Sc₃In₃Al₂N₈ (space group No. 156), neutral native Al interstitial (Alᵢ), 32-atom cell, from the pure elements by MACE-MPA-0+D3(BJ) (machine-learned potential) => E_form 2.50 eV
Sr₃GeO₅ (space group No. 215), neutral native O interstitial (Oᵢ), 36-atom cell, from the pure elements by PBEsol+D3(BJ) (remark: doubtful: it includes the strain energy of another functional's geometry) => E_form -0.49 eV